compound; space group; case; functional; remark; result; measured
cubic Ca1 Ga1 Ti1 Zn1; F-43m; on the lattice of CaScZnGa; DFT (LDA); -; "density of states within about 0.2 eV of the Fermi level 1.093 states/eV per atom; mean Fermi velocity 2.172 10⁵ m/s; spin polarisation near the Fermi level 10.56 %; largest spin moment on one atom 0.308 μB"; -
alpha-boron; R-3m; +1.5% uniaxial strain along [11-20]; r2SCAN0; -; calculated band gap 2.9 eV; unstrained B (phase not stated): band gap = 1.6 eV (298 K, indirect)
monoclinic Se4 Sn2 Te2 Ti1; C2/m; -; DFT (LDA); without LO-TO splitting; highest zone-center phonon 251 cm⁻¹; -
KAgAsCl6; C2; -; WC; doubtful: it includes the strain energy of another functional's geometry; formation energy -0.9 eV per atom; -
tetragonal Al2 Pb1 S4; I422; -; DFT (r2SCAN); -; lowest optical phonon at the zone centre (negative if imaginary) -31.33 cm⁻¹; -
orthorhombic Al1 Ga1 In1 P3; Imm2; -; DFT (r2SCAN); -; "lattice constant a 3.958 Å; lattice constant b 3.965 Å; lattice constant c 16.88 Å; density 3.817 g/cm³; mean distance to the nearest neighbour 2.404 Å"; -
In2Se2BrI; Cm; -; r2SCAN+D3(BJ); -; calculated smallest direct gap 1.718 eV; -
hexagonal Au1 Ga1 Zr1; P6_3/mmc; -; sX-LDA; doubtful: it includes the strain energy of another functional's geometry; energy relative to the F-43m structure -58.49 meV/atom; -
tetragonal Cu2 La1 Lu1 O2 Se2; P4mm; -; rSCAN; -; calculated band gap 1.4 eV; -
orthorhombic Ba1 Pb2 S3; Immm; -; hybrid DFT (HSE06); -; calculated smallest direct gap 2.267 eV; -
monoclinic Cd1 F8 Hg3; Pm; -; hybrid DFT (HSE06); doubtful: it includes the strain energy of another functional's geometry; energy of mixing from HgF2 and CdF2 in the Pnma structure 0.971 meV/atom; -
triclinic Cd1 Hg5 S2 Se4; P1; +0.5% biaxial strain in the (001) plane; CAM-B3LYP; -; calculated band gap 2.5 eV; -
zincblende beryllium selenide; -; -0.8% biaxial strain in the (110) plane; DFT (LDA); -; calculated smallest direct gap 4.428 eV; unstrained BeSe (zincblende, F-43m): smallest direct gap = 5.5 eV (direct gap at zone centre)
orthorhombic Ag1 Al1 Ta1; Imma; -; r2SCAN+rVV10; -; volume 16 Å³ per atom; -
LiVF6; C2/m; -1.2% uniaxial strain along [001]; DFT (PBEsol); without LO-TO splitting; highest zone-center phonon 674 cm⁻¹; -
Sn2GeSi; I212121; -; DFT (LDA); doubtful: it includes the strain energy of another functional's geometry; formation energy 0.1 eV per atom; -